Calculated properties

Within PBE+D3(BJ), a two-dimensional structure of MoSSe (P-3m1) (2L) is found to have a computed direct gap Eg,dir of 1.657 eV.
Within PBE0@PBE, α-cristobalite GeO2 is found to have a computed direct gap Eg,dir of 6.057 eV. Measurements on GeO2 (rutile, P42/mnm) find a band gap of 4.68 eV.
A two-dimensional structure of Sn2BiSb3Te8 (Pm) (2L) was studied in PBE0@PBE, where its computed direct gap Eg,dir equals 1.053 eV.
Within DFT-PBEsol, the Si2CGe(100) surface (Pmn2_1) (film thickness 6.7 Å) is found to have a computed direct gap Eg,dir of 0.742 eV.